Q: What does r²SCAN give for the Sr-La-Mg compound SrLaMg₂ (P4/mmm)?
A: The absorption of a small sphere in water (400 to 700 nm) is 27 μm²/μm³ and the absorption of a small sphere in water (700 to 1350 nm) is 7.2 μm²/μm³.

Q: What does r²SCAN give for Y₆SnSe₃S₂ (C2/m)?
A: The absorption of a small sphere in water (400 to 700 nm) is 27 μm²/μm³ and the absorption of a small sphere in water (700 to 1350 nm) is 14 μm²/μm³.

Q: What does r²SCAN give for copper germanide (Cu₂Ge) (Pnma)?
A: The absorption of a small sphere in water (400 to 700 nm) is 16 μm²/μm³ and the absorption of a small sphere in water (700 to 1350 nm) is 2.3 μm²/μm³.

Q: What does r²SCAN give for the Sc-Rh compound Sc₃Rh₄ (R-3)?
A: The absorption of a small sphere in water (400 to 700 nm) is 16 μm²/μm³ and the absorption of a small sphere in water (700 to 1350 nm) is 4.4 μm²/μm³.

Q: What does r²SCAN give for the Ca-Mg-In compound CaMg₁₅In₄ (P4/mmm)?
A: The absorption of a small sphere in water (400 to 700 nm) is 7.4 μm²/μm³ and the absorption of a small sphere in water (700 to 1350 nm) is 1.9 μm²/μm³.

Q: What does r²SCAN give for the Ag-Au-Ga compound Ag₁₂Au₃Ga (P4/mmm)?
A: The absorption of a small sphere in water (400 to 700 nm) is 39 μm²/μm³ and the absorption of a small sphere in water (700 to 1350 nm) is 1.2 μm²/μm³.

Q: What does r²SCAN give for the Nd-Au-Sn compound NdAuSn (P6₃/mmc)?
A: The absorption of a small sphere in water (400 to 700 nm) is 18 μm²/μm³ and the absorption of a small sphere in water (700 to 1350 nm) is 5.3 μm²/μm³.

Q: What does r²SCAN give for the Cu-Au-Al-Sn compound Cu₂Au₄AlSn (R-3m)?
A: The absorption of a small sphere in water (400 to 700 nm) is 16 μm²/μm³ and the absorption of a small sphere in water (700 to 1350 nm) is 3.3 μm²/μm³.

Q: What does r²SCAN give for the Pt-Cu-Ga compound Pt₈CuGa₂ (C2/m)?
A: The absorption of a small sphere in water (400 to 700 nm) is 16 μm²/μm³ and the absorption of a small sphere in water (700 to 1350 nm) is 3.4 μm²/μm³.

Task: estimate the r²SCAN result for the Ca-Sc-Cu compound CaScCu₂ (P4/mmm).
Answer: absorption of a small sphere in water (400 to 700 nm) 32 μm²/μm³ and absorption of a small sphere in water (700 to 1350 nm) 8.2 μm²/μm³

Task: estimate the r²SCAN result for zirconium titanium silicide (Zr₂Ti₃Si₄) (P2₁/c).
Answer: absorption of a small sphere in water (400 to 700 nm) 14 μm²/μm³ and absorption of a small sphere in water (700 to 1350 nm) 5.8 μm²/μm³

Q: What does r²SCAN give for the Mg-Ag-Ga compound Mg₁₄AgGa (Amm2)?
A: The absorption of a small sphere in water (400 to 700 nm) is 4.9 μm²/μm³ and the absorption of a small sphere in water (700 to 1350 nm) is 1.1 μm²/μm³.

Q: What does r²SCAN give for the Cr-Co-Zn compound CrCo₂Zn (P4/mmm)?
A: The absorption of a small sphere in water (400 to 700 nm) is 10 μm²/μm³ and the absorption of a small sphere in water (700 to 1350 nm) is 4.2 μm²/μm³.

Task: estimate the r²SCAN result for the Mg-Pt-Sn compound Mg₂PtSn₂ (P-1).
Answer: absorption of a small sphere in water (400 to 700 nm) 14 μm²/μm³ and absorption of a small sphere in water (700 to 1350 nm) 6.7 μm²/μm³

Task: estimate the r²SCAN result for uranium rhenium boride (UReB₃) (P6₃/mmc).
Answer: absorption of a small sphere in water (400 to 700 nm) 10 μm²/μm³ and absorption of a small sphere in water (700 to 1350 nm) 4.0 μm²/μm³

Q: What does r²SCAN give for the Nb-Mo compound Nb₃Mo₄ (I4/mmm)?
A: The absorption of a small sphere in water (400 to 700 nm) is 11 μm²/μm³ and the absorption of a small sphere in water (700 to 1350 nm) is 3.9 μm²/μm³.

Q: What does r²SCAN give for the Zr-Ag-Al compound Zr₂Ag₂Al (Cmmm)?
A: The absorption of a small sphere in water (400 to 700 nm) is 15 μm²/μm³ and the absorption of a small sphere in water (700 to 1350 nm) is 5.0 μm²/μm³.

Q: What does r²SCAN give for Ti₈C₃N₂ (C2/m)?
A: The absorption of a small sphere in water (400 to 700 nm) is 17 μm²/μm³ and the absorption of a small sphere in water (700 to 1350 nm) is 5.4 μm²/μm³.

Q: What does r²SCAN give for the Hf-Ti-Pd compound HfTiPd₄ (C2/m)?
A: The absorption of a small sphere in water (400 to 700 nm) is 9.8 μm²/μm³ and the absorption of a small sphere in water (700 to 1350 nm) is 7.0 μm²/μm³.

Task: estimate the r²SCAN result for Yb3Ge5 (P-62m).
Answer: absorption of a small sphere in water (400 to 700 nm) 15 μm²/μm³ and absorption of a small sphere in water (700 to 1350 nm) 5.3 μm²/μm³

Task: estimate the r²SCAN result for lanthanum rhodium antimonide (LaRh₃Sb) (Cmcm).
Answer: absorption of a small sphere in water (400 to 700 nm) 14 μm²/μm³ and absorption of a small sphere in water (700 to 1350 nm) 5.0 μm²/μm³

Task: estimate the r²SCAN result for the Sc-Mg-In compound Sc₃MgIn₄ (I4/mmm).
Answer: absorption of a small sphere in water (400 to 700 nm) 14 μm²/μm³ and absorption of a small sphere in water (700 to 1350 nm) 5.9 μm²/μm³

Task: estimate the r²SCAN result for the Ir-Zn-Al compound Ir₄ZnAl₃ (Pmmm).
Answer: absorption of a small sphere in water (400 to 700 nm) 16 μm²/μm³ and absorption of a small sphere in water (700 to 1350 nm) 8.3 μm²/μm³

Q: What does r²SCAN give for barium platinum gallium silicide (BaPt₂GaSi) (P4/nmm)?
A: The absorption of a small sphere in water (400 to 700 nm) is 28 μm²/μm³ and the absorption of a small sphere in water (700 to 1350 nm) is 6.0 μm²/μm³.